DFT results

Calculations on the reaction O-H* + O-TaCl4* → (O)2TaCl3* + HCl (later ligand exchange; following O-H* + TaCl5 → O-TaCl4* + HCl; the grafted Ta is bonded to one O and one OH of the surface) on amorphous InGaZnO4 with a surface OH density of 6.9 nm⁻² (simulation cell of area 1.16 nm²) with r2SCAN+rVV10 (remark: one patch of a glass that a learned potential made) yield a slab HOMO energy vs. vacuum before reaction of -6.53 eV, an energy of the slab's lowest unoccupied state relative to the vacuum level before reaction of -4.72 eV and a surface-normal dipole of the simulation cell at the TS minus that of the surface before reaction (positive outwards) of -0.02 e Å.

With r2SCAN on HSE06 geometries, we obtain for Re_Mg in MgO (magnesia) (Fm-3m) (charge +2, spin 3/2, about Oh symmetry, nucleus: O with 1 Re at 2.04 Å and 5 Mg at 2.15 to 2.22 Å, 2.04 Å from the atom with the most spin, mean of 6 alike) (remark: in a test radical the isotropic part was over 25% off the all-electron value) an isotropic hyperfine parameter a for ¹⁷O of -5.93 MHz and an axial component of the ¹⁷O hyperfine tensor, (A∥ − A_iso)/2 of 3.03 MHz.

Calculations on the first intermediate in the aqueous cleavage of the Si-O bond of SiF3-OSi(OH)3 (a cluster model of SiO2) by F⁻ (6 further explicit waters, etchant at 1 mol/L, associative path; at this point: adduct) with B3LYP-D4/C-PCM yield a length of the Si–O bond to the leaving group of 1.638 Å.

Calculations on gas-phase ligand exchange between Cu(acac)2 and Al(C2H5)3 to give Cu(C2H5)(acac) and Al(C2H5)2(acac) (acac: acetylacetonate) with PBE0-D3(BJ)//ωB97X-D3(BJ) (remark: not checked against measurements; a far lower saddle may exist) yield a ΔH≠ at T = 298 K, doublet spin surface, step 2 of 2, relative to separated reactants of -70.0 kJ mol⁻¹.

With DFT-r2SCAN, we obtain for lanthanum diffusion in bulk face-centered cubic rhodium (remark: this method missed its lab check) a substitutional La energy relative to the most stable La site there of 0.00 eV and an energy of the La–vacancy pair on the Rh lattice sites above the La ground-state configuration there of 0.64 eV.

Calculations on C on Si's site next to Hf on Si's site in β-Si3N4 (P63/m) (charge -1, spin 1/2, about Cs symmetry, nucleus: N with 1 C at 1.38 Å, 1 Si at 1.69 Å and 1 Hf at 2.03 Å, 1.38 Å from the atom with the most spin) with r2SCAN on HSE06 geometries yield an e²Qq/h (¹⁴N) of 3.27 MHz and a net spin within the atom's Voronoi cell of 0.020 electrons.

Calculations on a Co atom (bonded to 5 C and Co; one of 2 alike) of intact adsorbed dicobalt hexacarbonyl tert-butylacetylene on hydroxylated monoclinic ZrO2(-111), with 4.5 bridging OH per nm² (coverage 0.75 per nm²) with r2SCAN on r2SCAN+rVV10 geometries (remark: at best metastable, as a reacted form is lower; less sure, as electrons probably drifted into a level that the hole pulls down) yield a Bader charge on core-ionised Co, counting the hole's positive charge of 0.39 e and an extra electrons in the adsorbate's Bader volumes with the core hole relative to the ground state (overestimate of charge transfer) of 0.11.

Calculations on the V_O–La_Zr complex in HfZrO4 (HZO) (Pc) (at an O site coordinated by 1 Hf and 2 Zr (mean distance 2.11 Å), magnetic moment 1 μB in charge state 0 and 0 μB in charge state -1) with DD-r2SCAN (remark: the host also self-traps holes; such values missed their lab check) yield an Eem^vert (h⁺ capture, initial q = -1) of 4.13 eV and a vertical absorption energy for exciting a valence band electron to the defect at charge 0 of 5.82 eV.

Calculations on a surface Ta atom (bonded to 10 Ta, and to 2 Cl of the adsorbate; 0.1 Å above the adsorbate-free surface's top heavy atom; one of 2 alike) beside reacted TaCl5 (split into Cl3Ta (on Ta) and 2 × Cl (on Ta)) on Ta(110) (clean surface) (surface coverage 0.81 nm⁻²) with r2SCAN ΔSCF on r2SCAN+rVV10 geometries (remark: its lab check passed, but had no case like this; other products may be lower) yield a Ta 4f7/2 binding energy (referenced to the Fermi level, calibrated to one measured line) of 22.20 eV, a ΔEB(Ta 4f7/2) relative to the substrate line of 0.63 eV, a Ta 4f7/2 initial-state shift vs. the substrate line of 0.76 eV and a relaxation contribution to the Ta 4f7/2 chemical shift with respect to the substrate peak of -0.13 eV.

With RPBE//rev-vdW-DF2, we obtain for *Co(CO)3(NO) decomposition to *Co(CO)3 + *NO over the Si-terminated (111) facet of CoSi2 already covered by 5.4 N adatoms per nm² (A = 1.12 nm²) (remark: the surface itself rearranges; the layer rearranges into a higher form than its reference, and a lower one may exist; the layer has a lower arrangement that the search missed; the barrier may be too high, as the path starts above the reactants' lowest state; the saddle has no imaginary mode on a rigid slab; may include a further rebuilding of the surface; the layer is metastable) a barrier height from the adsorbed reactant to the transition state of 1.03 eV.

Calculations on the Si_Hf–Lu_Hf complex in monoclinic hafnium dioxide (charge 0, spin 1/2, about C1 symmetry, nucleus: Hf with 7 O at 2.02 to 2.27 Å, 2.12 Å from the atom with the most spin) with r2SCAN on HSE06 geometries (remark: a lower, rearranged state exists) yield a net spin within the atom's Voronoi cell of -0.013 electrons.

With DFT-r2SCAN, we obtain for interstitial H next to interstitial H in CaF2 (Fm-3m) (charge 0, D3d symmetry, local vibrational mode: the highest of 3, mainly a stretch of H-H) a KE(H)/KE(mode) for one of the defect's two H atoms of 0.50, a modal KE fraction on the other defect H of 0.50 and an angle between ⟨111⟩ and the displacement of the other of the two H atoms in the defect of 2 °.

Calculations on the recoil ejection of Cl from the surface of (110) surface of molybdenum, initially bare, with 1.2 chlorine atoms added per square nanometer (chlorine at the very top of the slab, attached through 3 Cl–Mo bonds, recoiling perpendicularly outward, 0 K, 0.84 nm² cell) with r2SCAN molecular dynamics (remark: this method missed its lab check on differences between elements' cohesive energies; from the kinematics of one elastic head-on hit from behind, so not a sputtering threshold) yield a binary-collision lower limit on the He ion energy needed for the threshold recoil of 12.4 eV, a binary-collision lower limit on the Ne ion energy needed for the threshold recoil of 4.88 eV, a binary-collision lower limit on the Ar ion energy needed for the threshold recoil of 4.53 eV, a binary-collision lower limit on the Kr ion energy needed for the threshold recoil of 5.40 eV, a binary-collision lower limit on the Xe ion energy needed for the threshold recoil of 6.74 eV and a knock-on threshold (incident electron energy) of 68.4 keV.

With LAK on r2SCAN geometries, we obtain for α-phase Ga2O3 (space group R-3c) with 3.12% of the Ga atoms replaced by Zr (1.3×10²¹ cm⁻³) (periodically repeated neutral dopants, lattice constants fixed at the undoped r2SCAN values, no SOC) (remark: not checked against measurements) a v_doped/v_undoped (band velocity at the Fermi surface, supercell folding corrected) of 0.94, a spectral weight retained by the unfolded band at EF of 92 %, a fraction of the band's weight on zirconium at the Fermi surface of 3.6 % and a contribution of the replaced host atom to the band at the Fermi surface before doping of 1.7 %.

Calculations on N_O in α-gallia (R-3c) (defect charge +5, off-center N resembling an interstitial next to a vacancy, scattering by free carriers excluded, 1e20 defects per cm³, mean over crystal directions) with r2SCAN + T-matrix and Boltzmann transport (remark: this method missed its lab check on dopants that give free carriers; the defect's scattering is probably a little low) yield a lattice thermal conductivity κL at room temperature including only the force-constant perturbation of the defect of 10.4 W/m-K.

With optB88-vdW//rev-vdW-DF2, we obtain for the reaction Ir(C2H4)2(acac)* → Ir(C2H4)(acac)* + C2H4* on Ir(111) precovered with 5.6 CO per nm² (1.61 nm² cell, acac: acetylacetonate) (remark: the same calculation in rev-vdW-DF2 missed its lab check on clean surfaces' barriers) a barrier height from the adsorbed reactant to the transition state of 0.66 eV and a transition-state energy relative to the gas-phase reactant of -1.03 eV.

With r2SCAN+rVV10, we obtain for one Kr atom in vitreous GeSe2 (guest at the saddle point, in the migration bottleneck of one glass model, centred 2.23 Å from the nearest atom before gas insertion, tightest contact Kr to Se 3.14 Å) (remark: a learned potential made the glass) a highest harmonic normal-mode frequency of the gas species with the glass network fixed of 120 cm^-1 and an ω_harm of the guest (2nd highest mode, fixed host) of 90 cm^-1.

With PBEsol ΔSCF on r2SCAN+rVV10 geometries, we obtain for a surface Ti atom (bonded to 5 O, and to N of the adsorbate; 0.7 Å below the adsorbate-free surface's top heavy atom) beside the adsorbed product of the step SiH3(NiPr2) → SiH3* + NiPr2* on clean rutile TiO2(110) (surface coverage 0.87 nm⁻²) (remark: its lab check passed, but had no case like this; its calibration, in a metal, may not carry over; the product may have lower forms; less sure for a transition metal in a compound) a Ti 2p3/2 binding energy (referenced to the vacuum level of the adsorbate-free surface, calibrated to one measured line) of 462.78 eV.

With HISS, we obtain for an F-decorated As vacancy near the Al2O3 interface on the Ga-terminated GaAs(001) surface (1.7 Å inside GaAs from interface 1, the cation-terminated top GaAs (001) surface capped by Al2O3) (remark: one site in one model; the defect moves or rebonds away from this site; includes a wider rearrangement of the stack; its depth differs with its charge; not checked against measurements) a binding energy of F relative to a free F atom (positive if bound), charge state 0 before and after binding of 5.49 eV, a binding energy of F relative to a free F atom (positive if bound), charge state -2 before and after binding of 5.55 eV and a F binding energy Eb (free-atom reference, positive if bound, EF at the GaAs CBM) of 4.60 eV.

With HSE06 ΔSCF on r2SCAN+rVV10 geometries, we obtain for an S atom (bonded to H and C, and to Si of the surface) of intact adsorbed EtSH on non-passivated (11-20) surface of 4H-SiC (surface coverage 0.93 nm⁻²) (remark: its lab check passed, but had no case like this; at best metastable, as a reacted form is lower) a S 2p3/2 binding energy (referenced to the vacuum level of the adsorbate-free surface, calibrated to one measured line) of 169.82 eV.

Calculations on Ru at the interface of a Σ13 (320)[001] symmetric tilt bicrystal of fcc Cu (boundary loaded with 1.45 solute atoms per nm²) with RPBE (remark: the same calculation in r2SCAN missed its lab check) yield a minimum segregation energy over all sites, relative to the most stable bulk Cu site (negative if bound) of -0.04 eV.

With HSE06 on r2SCAN geometries, we obtain for an In atom (neighbours O at 2.07, 2.11, 2.12, 2.14 and 2.53 Å; nearest metal Ga at 3.05 Å; 4.14 Å from the defect) at an O vacancy with one H 2.1 Å away (charge 0; as H on metal; the missing O was bonded to 1 In, 1 Ga and 2 Zn; the metals nearest to the vacant site are Zn at 1.6 Å, Zn at 1.9 Å, In at 2.2 Å, Ga at 3.0 Å and Ga at 3.5 Å) in amorphous In-Ga-Zn-O (In:Ga:Zn = 1:1:2) (remark: not checked against measurements; a learned potential made the glass; it may ionize in a larger cell; this method's Ga and In couplings were 30 to 70% too small in two measured radicals; the isotropic part lacks core polarization; this form is never the stable one in HSE06) an isotropic hyperfine interaction with the indium-115 nucleus of 82.0 MHz, a ¹¹⁵In hyperfine coupling tensor principal component (smallest in magnitude) of 81.0 MHz, an intermediate-magnitude principal value of the ¹¹⁵In hyperfine tensor of 81.0 MHz and an A_max(¹¹⁵In) (hyperfine principal value of largest magnitude) of 86.0 MHz.

Calculations on an ordered monolayer of the phosphonic acid C12H11O3P (R-PO(OH)2 → RPO3H* + H*, R = biphenyl-4-yl, H* on a surface anion) on bare wurtzite ZnO(10-10) (molecular coverage 3.98 nm⁻², 2 per periodic cell) with rev-vdW-DF2 (remark: protons moved, so the layer isn't quite the equation's product) yield an average number of bonds anchoring the adsorbate to the surface of 2 per molecule and an average O(molecule)–Zn(surface) bond distance of 2.02 Å.

With r2SCAN on r2SCAN+rVV10 geometries, we obtain for the 180° domain wall on (11-20) in wurtzite Al0.083In0.917N (the armchair inversion boundary, one random arrangement of 240 sites) (remark: not checked against measurements) a wall energy of 252 mJ/m² and a mean energy barrier for one-step propagation of a planar domain wall of 223 mJ/m².

With LAK on r2SCAN geometries, we obtain for an O atom (bonded to 1 In and 3 Zn at 1.93 to 2.17 Å) in amorphous In-Ga-Zn-O (In:Ga:Zn = 2:1:3) (quenched, defect-free, sample ID 4) (remark: such values missed their lab check; a learned potential made the glass) a NQCC C_Q for ¹⁷O of -1.15 MHz.

Calculations on Ti substituting for Al at the coincidence interface of RhAl(110) with O-terminated α-quartz SiO2(0001) (substituting on the most compressed Al site, one solute atom per 1.25 nm², matched at 10:6 surface cells, rotated by 0°, SiO2 strained by 0.9% and -1.1%) with DFT-r2SCAN (remark: not checked against measurements; an idealized interface, with no sites tried inside the SiO2; the partner has distorted) yield a solute binding energy relative to a substitutional site in bulk RhAl, negative if bound of -0.85 eV.

With DFT-r2SCAN, we obtain for an In atom (bonded to 5 O; 2.88 Å from the defect) at an O vacancy holding two H (charge 0; as two H on metals; the missing O was bonded to 3 In; nearest metals In at 1.8 Å, In at 2.3 Å, In at 2.4 Å, In at 3.1 Å and In at 3.3 Å) in amorphous InZnO_x (In/Zn = 5/1) (remark: such values missed their lab check, which had only other elements; a learned potential made the glass) a ¹¹⁵In NMR quadrupolar coupling parameter C_Q of -249 MHz and an electric-field-gradient (EFG) asymmetry η of 0.75.

With r2SCAN on HSE06 geometries, we obtain for Pt_Ga in wurtzite gallium(III) nitride (charge +1, spin 1, about Cs symmetry, nucleus: Ga with 4 N at 1.93 to 1.99 Å, 3.24 Å from the atom with the most spin, mean of 2 alike) (remark: the ground state is unsure) a ⁶⁹Ga nuclear quadrupole coupling eQV_zz/h of 15.1 MHz and a net spin within the atom's Voronoi cell of 0.008 electrons.

With LC-ωPBE-D3(BJ)/SMD//B3LYP-D4, we obtain for the aqueous cleavage of the Si-O bond of Si(OH)3-OAl(OH)3⁻ (a cluster model of a silicate of Al) by HF with H3O⁺ (microsolvated by 3 additional H2O, c(preassociated etchant) = 1 mol/L, associative path) (remark: this method missed its lab check; the change with temperature is unreliable; the metal has fewer neighbors than in many solids, so may react far more easily than its film; the metal may hold too few waters; forms with a further bridge, which can be much lower, were left out) a log10 of the reaction rate per bond in 1/s from the Eyring equation at 80 °C with the preassociated etchant complex at 1 M of 6.0.

With r2SCAN+rVV10//rev-vdW-DF2, we obtain for the reaction Mo((CH3)3CN)2(N(CH3)2)2* → Mo((CH3)3CN)2(CH3NCH2)(N(CH3)2)* + H* on Si-terminated tetragonal MoSi2(112) precovered with 4.8 CH3 per nm² (1.65 nm² cell) (remark: the same calculation in rev-vdW-DF2 missed its lab check on clean surfaces' barriers; the barrier may be too high, as the path starts above the reactants' lowest state; the surface itself rearranges; the layer rearranges into a higher form than its reference, and a lower one may exist) a barrier height from the adsorbed reactant to the transition state of 1.98 eV and a transition-state energy relative to the gas-phase reactant of 1.31 eV.

Calculations on an O atom (bonded to 3 In and 1 Ga at 2.00 to 2.37 Å) in amorphous In-Ga-Zn oxide (In:Ga:Zn = 2:1:2) (defect-free, quenched sample 7) with r2SCAN with semicore states (remark: such values missed their lab check; a learned potential made the glass) yield a NQCC C_Q for ¹⁷O of 4.15 MHz.

Calculations on a C atom (bonded to 4 Si at 1.88 to 1.92 Å; 4.8 Å from the defect's centre; 1.0 Å into the 4H-SiC from the interface) at interstitial H (charge +1; 1.3 Å into the amorphous SiO2 from the interface) in a stack of SiO2 layer on the 4H-SiC(1-100) surface with HSE06 ΔSCF (remark: atoms' shifts narrowly missed their lab check; one small model of the interface) yield a defect-induced shift in the C 1s binding energy of the same atom of 0.39 eV.